Simulation summary

a learned potential, on a structure that the potential relaxed and DFT didn't gives CsNi2Te2 (I4/mmm) a MLIP-relaxed volume (no DFT relaxation) of 26.03 Å³ per atom, a MLFF formation energy E_form of the MLFF-optimised structure without DFT re-optimisation of -0.514 eV atom⁻¹ and an energy relative to competing phases from a machine-learning potential, on a geometry optimized with the potential but not with DFT of 33 meV atom⁻¹.

r2SCAN+D4 predicts that As₃PTeS₄ (No. 11) has a mass per unit volume of 3.45 g/cc and an energy relative to competing phases of 43 meV atom⁻¹.

HSE06 gives NBrCl₄ (No. 160) a calculated minimum direct band gap of 3.02 eV.

r2SCAN+rVV10 predicts that KTaSe₃ (No. 62) has a magnetization M of 0.00 μ_B/atom.

r2SCAN+U gives Na2CuMnO4 (C2/m) a mass per unit volume of 4.65 g/cc and an energy relative to competing phases of 5 meV atom⁻¹.

r2SCAN predicts that Hf₃NiCu₂Al₃ (No. 189) has a bulk modulus of 147 GPa.

r2SCAN+U gives FeVSb₂O₈ (No. 25) a cell volume per atom of 11.1 Å³ per atom.

r2SCAN+U+rVV10 gives Rb₂VBr₆ (No. 139) (remark: the magnetic order is undecided) a maximum local magnetic moment of 1.08 μB, a saturation magnetization of 0.04 T and an E(lowest non-FM order) − E(FM) of 0.0 meV per magnetic atom.